Within r²SCAN, hexagonal Ce2Zn6Ge3 (space group P-62m, No. 189) is found to have a permittivity at 633 nm (ε1) of 13 and a permittivity at 633 nm (ε2) of 33. Sr2IrPd3Sb4 (space group P-4m2) was studied in r²SCAN, where its permittivity at 633 nm (ε1) equals -4.5 and its permittivity at 633 nm (ε2) equals 8.6. tetragonal SrAg2Si2 (space group I4/mmm, No. 139) was studied in r²SCAN, where its permittivity at 633 nm (ε1) equals 1.3 and its permittivity at 633 nm (ε2) equals 6.8. Within r²SCAN, orthorhombic IrSb2 (space group Pnnm, No. 58) is found to have a permittivity at 633 nm (ε1) of 14 and a permittivity at 633 nm (ε2) of 11. Within r²SCAN, tetragonal Ba2AgAu4Si3 (space group P-4m2, No. 115) is found to have a permittivity at 633 nm (ε1) of 0.14 and a permittivity at 633 nm (ε2) of 17. Within r²SCAN, Ca2ZnGe3 (space group Pmm2) is found to have a permittivity at 633 nm (ε1) of 8.7 and a permittivity at 633 nm (ε2) of 10. cubic LiCo5S8 (space group F-43m, No. 216) was studied in r²SCAN, where its permittivity at 633 nm (ε1) equals 8.3 and its permittivity at 633 nm (ε2) equals 10. Within r2SCAN+rVV10, tetragonal Ag2VSe4 (space group P-42m, No. 111) is found to have a permittivity at 633 nm (ε1) of 5.9 and a permittivity at 633 nm (ε2) of 6.8. rhombohedral Au3Zn4 (space group R-3m, No. 166) was studied in r²SCAN, where its permittivity at 633 nm (ε1) equals -21 and its permittivity at 633 nm (ε2) equals 12. orthorhombic RbYbHfF7 (space group Cmcm, No. 63) was studied in r²SCAN, where its permittivity at 633 nm (ε1) equals 2.2 and its permittivity at 633 nm (ε2) equals 0.07. BaPd5P3 (space group Cmcm) was studied in r²SCAN, where its permittivity at 633 nm (ε1) equals -0.04 and its permittivity at 633 nm (ε2) equals 17. orthorhombic Sr2Zn5Ga (space group Cmcm, No. 63) was studied in r²SCAN, where its permittivity at 633 nm (ε1) equals -9.4 and its permittivity at 633 nm (ε2) equals 17.